formula; symmetry; functional; volume [Å³/atom]
Sn4Cd4SeSTe6; P-1; r²SCAN; 28.5
Co3Rh; P-6m2; CHGNet 0.3.0 (machine-learned potential); 12.0